DFT results

Compound & Symmetry & Case & Functional & Result \\
\hline
AuIn$_{2}$ & Fm$\bar{3}$m, No. 225 & Ge at the Au position (GeAu), 1-in-8 replacement & PBEsol & DOS near E$_{F}$ (about ±0.4 eV) 0.339 states/eV per atom \\
RuAgSn$_{4}$ & Fmmm, No. 69 & neutral Ru interstitial (Ru$_\text{i}$), 24-atom host supercell & HSE06 & DOS near E$_{F}$ (about ±0.4 eV) 0.270 states/eV per atom \\
Mg$_{6}$RhAg & I4/mmm, No. 139 & - & PBEsol & DOS near E$_{F}$ (about ±0.4 eV) 0.350 states/eV per atom \\
CoCuAl & P3m1 & - & BLYP & DOS near E$_{F}$ (about ±0.4 eV) 0.828 states/eV per atom; electron spin polarization in an energy window around E$_{F}$ -44.77 %; highest spin moment of any atom 1.125 μ_B \\
Ni3Au & I4/mmm & - & mBEEF & DOS near E$_{F}$ (about ±0.4 eV) 1.080 states/eV per atom; electron spin polarization in an energy window around E$_{F}$ -72.16 %; highest spin moment of any atom 0.749 μ_B \\
PdTe2 & Pnma & Br substituting for Te (site 2 of 2), 1 in 16 & N12 & DOS near E$_{F}$ (about ±0.4 eV) 0.499 states/eV per atom \\
Mo$_{5}$Cr$_{3}$N$_{8}$ & P3m1, No. 156 & - & HISS & DOS near E$_{F}$ (about ±0.4 eV) 0.217 states/eV per atom \\
Li3AlCu12 & Im-3m & - & vdW-DF3-opt1 & DOS near E$_{F}$ (about ±0.4 eV) 0.315 states/eV per atom \\